Compound; Space group; Case; Method; Remark; Result
BN; F-43m, No. 216; O atom occupying a N lattice site neighboring a Si atom occupying a B lattice site, charge +1, spin 1/2, about Cs symmetry, nucleus: Si with 1 O at 1.66 Å and 3 N at 1.69 to 1.75 Å, part of the defect, 2.54 Å from the atom with the most spin; r2SCAN on HSE06 geometries; this charge is never the stable one; net spin on the atom (in its Voronoi cell) 0.162 electrons
GaAs; -; Sb atom occupying a Ga lattice site, net spin 1 μB at charge +1 and 0 μB at charge 0; r2SCAN meta-GGA; such energies were too low in their lab check; "vertical photoionization energy (electron release from charge 0) 0.22 eV; vertical emission energy if radiative (hole capture at charge 0) 0.73 eV"